Simulation summary

Calculations on monoclinic Y2Co2CPb2 [#12] with PET-OMat-S (machine-learned potential) yield a lowest q = 0 optical phonon frequency ν_opt (minus sign if imaginary) of 62.19 cm⁻¹.
Calculations on rhombohedral MgCuCl3 [#148] with PET-OMAD-S (machine-learned potential) yield a lowest q = 0 optical phonon frequency ν_opt (minus sign if imaginary) of 58.53 cm⁻¹.
Calculations on beta-indium monoselenide (P = 2 GPa) with LDA yield a lowest q = 0 optical phonon frequency ν_opt (minus sign if imaginary) of 24.30 cm⁻¹.
Calculations on rhombohedral ZnSc2O [#166] with PBEsol yield a lowest q = 0 optical phonon frequency ν_opt (minus sign if imaginary) of 132.9 cm⁻¹.